formula  symmetry  method  remark  result
Ca3AgZn  P21/m  r2SCAN  -  average Bader volume of Ca 18.3 Å3; average Bader volume of Ag 55.2 Å3; average Bader volume of Zn 35.9 Å3
V₂P  P6̄2m  r2SCAN  -  V/N 12 Å³ per atom
Yb₂LiCl₅  C2/c  r2SCAN  -  enthalpy of formation -2.5 eV/atom
TbDySi2O7  C2  r2SCAN  4f levels left out  energy above hull (E_hull) 2 meV atom⁻¹; crystallographic density D_x 5.65 g/cm³